Formula	Space group	Theory	Mixing energy relative to Al4N3P and Ga4N3P in the Pm structure [meV atom⁻¹]
Ga3AlN3P	Pm, monoclinic	PBEsol	30.55